First-principles data

Mo2SSe2Te (R3m), -2.4% biaxial strain in the (0001) plane | r2SCAN+D3(BJ) (remark: without LO-TO splitting) | top zone-centre optical mode: 442 1/cm
Hf2CdC (R3m) | GGA-PBEsol | atomic volume: 17.1 Å³/atom
Ru2PdPtO8 (Immm) | MS0 (remark: doubtful: the cell and its end members may not have kept one structure) | ΔH_mix relative to RuPdO4 (Cmmm) and RuPtO4 (Cmmm): 6.962 meV/atom
Nb2W3Mo4 (P-3m1, no. 164), (0001) in-plane biaxial strain of +0.5% | HSE | atomic volume: 16.1 Å³/atom
HfGaGe (Imma, no. 74) | r2SCAN+SOC | density of electronic states g(E) within roughly 0.2 eV on either side of the Fermi level: 0.497 states/eV per atom
Rb2LaYTe4 (P2/m) | GGA-PBEsol | ε(0): 13.0
SnSi7 (Cm, no. 8), under biaxial strain of +1.6% in the (001) plane, other dimensions fixed | GFN1-xTB (tight binding) (remark: without LO-TO splitting) | top zone-centre optical mode: 446 1/cm
Zr4AgAl3 (I4/mmm, no. 139) | GGA-PBEsol | E_form: -0.37 eV/atom
beta-Cu2HgI4, -1.5% uniaxial deformation along [001] | GGA-PBEsol | lowest zone-center optical phonon frequency (negative if imaginary): 38.56 1/cm
Zn5SSe2Te2 (R3m, no. 160) | GGA-PBEsol | lowest zone-center optical phonon frequency (negative if imaginary): 31.69 1/cm | orientation-averaged phonon thermal conductivity at 300 K: 8.559 W/(m K) | κL perpendicular to c at 300 K: 9.668 W/(m K) | κl,avg (300 K, no isotope scattering): 8.859 W/(m K)
Ca3MgN (Pm-3m, no. 221) | SOGGA | bulk modulus K: 45 GPa
Ga2Al2B2Sb5P (C2, no. 5) | r²SCAN | atomic volume: 23.7 Å³/atom